DFT results

LAK on r²SCAN+rVV10 geometries run on 2H-MoTe2 (P63/mmc) with Hf on 4.17% of the Mo sites (5.4×10²⁰ cm⁻³), bulk layered crystal, periodic array of neutral dopants, at the undoped r2SCAN+rVV10 lattice, site symmetry mm2, no spin-orbit coupling (remark: not checked against measurements; another form is close in energy, and other methods may prefer it) finished: theoretical average energy above E_v of the dopant-induced gap band in the minority-spin channel = 0.23 eV, theoretical bottom of the in-gap minority-spin impurity band, measured from the valence band maximum = 0.19 eV, theoretical top of the spin-down (minority) in-gap impurity band, referenced to the valence band top = 0.30 eV, fractional occupancy of the in-gap impurity band in the minority-spin channel = 0.0 %, weight of the minority-spin in-gap impurity states on the Hf site = 8 %, proportion of the impurity-induced minority-spin gap states on the hafnium atom's nearest neighbours = 7 %
TASK on r²SCAN geometries run on MgZnO₂ (Pmc21) with 6.25% of the Mg sites occupied by W (1.3×10²¹ cm⁻³), ordered alloy, neutral dopants (periodic supercell), pristine r2SCAN lattice, site symmetry C_s, spin-orbit coupling excluded (remark: not checked against measurements; another form is close in energy, and other methods may prefer it) finished: theoretical average energy above E_v of the dopant-induced gap band in the minority-spin channel = 3.16 eV, theoretical bottom of the in-gap minority-spin impurity band, measured from the valence band maximum = 2.92 eV, theoretical top of the spin-down (minority) in-gap impurity band, referenced to the valence band top = 3.23 eV, fractional occupancy of the in-gap impurity band in the minority-spin channel = 100 %, weight of the minority-spin in-gap impurity states on the W site = 27 %, proportion of the impurity-induced minority-spin gap states on the tungsten atom's nearest neighbours = 15 %
r²SCAN run on α-phase Ga₂O₃ (space group R-3c) with 3.12% of the Ga atoms replaced by Ce (1.3×10²¹ cm⁻³), non-SOC calculation, ordered array of neutral impurities, host at its undoped r2SCAN lattice constants (remark: not checked against measurements; dopant states pin the Fermi level, so the carrier count is an estimate; the valence band edge is ill-defined) finished: theoretical average energy above E_v of the dopant-induced gap band in the minority-spin channel = 0.18 eV, theoretical bottom of the in-gap minority-spin impurity band, measured from the valence band maximum = 0.03 eV, theoretical top of the spin-down (minority) in-gap impurity band, referenced to the valence band top = 0.27 eV, fractional occupancy of the in-gap impurity band in the minority-spin channel = 100 %, weight of the minority-spin in-gap impurity states on the Ce site = 7 %, proportion of the impurity-induced minority-spin gap states on the cerium atom's nearest neighbours = 45 %
TASK on r²SCAN geometries run on AlSb (F-43m) with C on 6.25% of the Al sites (1.1×10²¹ cm⁻³), periodic array of neutral dopants, at the undoped r2SCAN+rVV10 lattice, no spin-orbit coupling (remark: not checked against measurements) finished: theoretical average energy above E_v of the dopant-induced gap band in the minority-spin channel = 1.11 eV, theoretical bottom of the in-gap minority-spin impurity band, measured from the valence band maximum = 0.76 eV, theoretical top of the spin-down (minority) in-gap impurity band, referenced to the valence band top = 1.22 eV, fractional occupancy of the in-gap impurity band in the minority-spin channel = 8 %, weight of the minority-spin in-gap impurity states on the C site = 17 %, proportion of the impurity-induced minority-spin gap states on the carbon atom's nearest neighbours = 52 %